Simulation summary

When Cs3Au3SbAs (R3m) is calculated with DFT (r2SCAN), the cell volume per atom is 35.9 Å^3/atom.
We ran DFT (r2SCAN) on Nb4B3C2 (Cmcm) and found that its ΔHf is -0.76 eV per atom.
We ran r²SCAN+rVV10 on NaGaTe2 (I4/mcm) and found that its cell volume per atom is 28.3 Å^3/atom.
When Ba2Cd3Al (R-3m) is calculated with r²SCAN+rVV10, the mass density is 6.20 g cm⁻³, the formation energy ΔEcp relative to the most competing phases is 70 meV/atom, the cohesive energy (E_coh) is 2.32 eV per atom and the D(EF) is 0.75 per eV per atom.